Simulation summary

S at the Σ13 symmetric tilt grain boundary of fcc Cu with boundary plane (320) and tilt axis [001], Cu-site substitution, d = 0.8 Å from the GB plane, GB area per solute 0.69 nm²
functional: r2SCAN meta-GGA
remark: this method missed its lab check; the solute relaxes over 1 Å off that site
E_seg vs. substitutional solute in bulk Cu (E_seg < 0: segregation favored): -0.64 eV